DD-PBE0 on HSE06 geometries predicts that N on O's site next to a vacancy of O in α-Al2O3 in R-3c (charge +2, spin 1/2, about C1 symmetry, nucleus: Al with 5 O at 1.86 to 1.97 Å and 1 N at 2.00 Å, 2.0 Å from the atom with the most spin) has a ²⁷Al CQ of -1.75 MHz and a local spin population from Voronoi analysis of 0.006 electrons.